Calculated properties

| Formula | Case | Functional | ΔE(doublet − quartet) [kJ/mol] |
|---|---|---|---|
| gaseous Co(SiCl3)(acac) | acac: acetylacetonate | ωB97M-V//ωB97X-D3(BJ) | 34.3 |